First-principles data

Q: What does HISS give for near-interface oxygen vacancy in a-SiO₂/a-InGaZnO₄, structural model 2 (layer: amorphous SiO₂, distance from interface 1: 4.4 Å, bonded atoms: 2 Si) (remark: one site in one model; shallow levels aren't counted; a nearby site is lower; a lower state of another sort isn't counted)?
A: The energetically favored charge state with the Fermi level at the top of the valence band of amorphous InGaZnO₄ is 2 e and the q(EF = E_CBM), a-InGaZnO₄ is 0.00 e.

Q: What does TASK give for V_O near the a-Al₂O₃/a-InGaZnO₄ interface (a-InGaZnO₄ side of interface 1, d = 1.5 Å) (remark: one site in one model; shallow levels aren't counted; a nearby site is lower; a lower state of another sort isn't counted; the carrier is trapped on other atoms nearby; a lower structure may be missing)?
A: The energetically favored charge state with the Fermi level at the top of the valence band of amorphous InGaZnO₄ is 2 e and the q(EF = E_CBM), a-InGaZnO₄ is 0.00 e.

Q: What does HISS give for silicon substituting for hafnium near the interface of amorphous HfO₂ on amorphous InGaZnO₄ (layer: amorphous HfO₂, distance from interface 2: 2.5 Å, bonded atoms: 6 O) (remark: one site in one model; shallow levels aren't counted; includes a wider rearrangement of the stack)?
A: The energetically favored charge state with the Fermi level at the top of the valence band of amorphous InGaZnO₄ is 2 e and the q(EF = E_CBM), a-InGaZnO₄ is 0.00 e.